Calculated properties

Compound, Space group, System, Method, Result, experiment
Ga3N2As, "P3m1, no. 156", "O_N defect (site 1 of 2), 1 out of 8", r²SCAN, a-axis lattice constant 3.477 Å; c-axis lattice parameter 8.617 Å; mean dopant-site bond length (CN = 4) 2.114 Å; relative variation of the volume per atom 1.784 %, -
Pt7Au, "Fm-3m, no. 225", -, GGA-PBEsol, a-axis lattice constant 7.873 Å, -
InTaS2Se2, P21/c, "As substituting for S, 25% As", GGA-PBEsol, a-axis lattice constant 6.286 Å; lattice constant b 6.420 Å; c-axis lattice parameter 6.437 Å; mean dopant-site bond length (CN = 3) 2.569 Å; relative variation of the volume per atom 1.999 %, -
WNbO4, "P-6m2, no. 187", -, PBE+D3(BJ), a-axis lattice constant 2.892 Å; c-axis lattice parameter 9.857 Å, -
InGa2P3, Cmc21, -, GGA-PBE, a-axis lattice constant 3.977 Å; lattice constant b 20.76 Å; c-axis lattice parameter 6.564 Å; crystallographic density Dx 4.255 g/cc; average distance from each atom to its closest neighbor 2.412 Å; minimum nearest-neighbour distance 2.376 Å, -
In3GaAlN5, "R3m, no. 160", "Ge_Ga defect, 1 out of 4", GGA-PBE, a-axis lattice constant 3.411 Å; c-axis lattice parameter 42.24 Å; mean dopant-site bond length (CN = 4) 1.979 Å; relative variation of the volume per atom 0.650 %, -
Hf3TaSe7Te, "P3m1, no. 156", -, PBE+D3(BJ), a-axis lattice constant 3.658 Å; c-axis lattice parameter 24.70 Å, -
Cr3GeN, P-421m, -, GGA-PBE, a-axis lattice constant 5.294 Å; c-axis lattice parameter 3.994 Å; crystallographic density Dx 7.197 g/cc; average distance from each atom to its closest neighbor 2.046 Å; minimum nearest-neighbour distance 1.926 Å, "a = 5.375, c = 4.012 Å (tetragonal, X-ray diffraction)"
Te5Se, P2, "Sb substituting for Te (site 3 of 3), 1 in 20", GGA-PBE, a-axis lattice constant 5.770 Å; lattice constant b 4.533 Å; c-axis lattice parameter 7.623 Å; mean dopant-site bond length (CN = 2) 2.918 Å; relative variation of the volume per atom -0.899 %, -
Zr2CN, R-3m, -, GGA-PBEsol, a-axis lattice constant 3.264 Å; c-axis lattice parameter 16.00 Å; crystallographic density Dx 7.036 g/cc; average distance from each atom to its closest neighbor 2.305 Å; minimum nearest-neighbour distance 2.302 Å, -
Na4FeO4, "P-1, no. 2", "Mg_Na defect (site 3 of 4), x_Mg = 6.25%", r²SCAN, a-axis lattice constant 5.731 Å; lattice constant b 5.632 Å; c-axis lattice parameter 8.181 Å; mean dopant-site bond length (CN = 5) 2.095 Å; relative variation of the volume per atom -1.124 %, -
Y2O3, "R-3c, no. 167", -, LDA, a-axis lattice constant 5.710 Å; c-axis lattice parameter 14.78 Å, -
Ti2SiGe3, C2, -, GGA-PBEsol, a-axis lattice constant 4.933 Å; lattice constant b 8.446 Å; c-axis lattice parameter 4.989 Å; crystallographic density Dx 6.277 g/cc; average distance from each atom to its closest neighbor 2.588 Å; β angle of the conventional unit cell 119.6 deg, -
NbSiC2, "P3m1, no. 156", "Zr_Nb defect (site 3 of 3), 1 out of 9", GGA-PBEsol, a-axis lattice constant 3.214 Å; c-axis lattice parameter 16.42 Å; mean dopant-site bond length (CN = 4) 2.163 Å; relative variation of the volume per atom 0.920 %, -
Hg3STe2, "P3m1, no. 156", -, GGA-PBEsol, a-axis lattice constant 4.465 Å; c-axis lattice parameter 10.96 Å; crystallographic density Dx 7.798 g/cc; average distance from each atom to its closest neighbor 2.683 Å; minimum nearest-neighbour distance 2.533 Å, -
W3ReS8, Pmm2, "Cl substituting for S (site 4 of 4), 12.5% Cl", PBE+D3(BJ), a-axis lattice constant 3.119 Å; lattice constant b 12.54 Å; c-axis lattice parameter 5.444 Å; mean dopant-site bond length (CN = 3) 2.691 Å; relative variation of the volume per atom 2.406 %, -